First-principles data

| formula | symmetry | system | theory | result |
|---|---|---|---|---|
| MgO | P3m1 | - | DFT (r2SCAN) | unit-cell edge length a 3.256 Å; length of lattice vector c 15.49 Å |
| Ga5P4Sb | Cm | - | r²SCAN+SOC | electron effective mass m* 0.26 m₀ |
| Y3ScIn4 | P4/mmm | (110) surface, 10.3 Å film | AM05 | mean density of states in a window of roughly ±0.2 eV centred on EF 0.902 states/eV per atom |
| K₂Mg₂Si₂O₇ | P-31m | - | hybrid DFT (HSE06) | calculated maximum bandgap in the neighbourhood of the Fermi energy 7.057 eV; calculated occupied-unoccupied gap 7.057 eV |
| Sr₂Pd₃Ge | R-3m | neutral V_Pd, pure-element reservoirs, 24-atom supercell | SG4 | defect formation energy 1.7 eV |
| Nb₃WMo₂ | Cmmm | - | DFT (r2SCAN) | enthalpy of formation -0.1 eV per atom |
| CaZr₂TeO₈ | Cmmm | Y_Ca, 1 out of 4 | SevenNet-l3i5 (machine-learned potential) | ΔE_sub -1.6 eV |
| La₃Ir₈In | R3m | - | DFT-PBEsol | mean density of states in a window of roughly ±0.4 eV centred on EF 0.946 states/eV per atom |